Computed values

Task: estimate the PBE0 result for a nearest-neighbor Sr_Hf–Sc_Hf pair in monoclinic HfO2 [P21/c, monoclinic].
Answer: metastable transition level above valence band (-2/-3) 2.05 eV

Task: estimate the r²SCAN result for an isolated Mn solute atom in Ag (remark: it replaces Ag).
Answer: heat of solution from its element 0.21 eV, heat of solution at saturation 0.26 eV, change of volume -1.1 Å³ per solute atom and solute moment 4.4 μB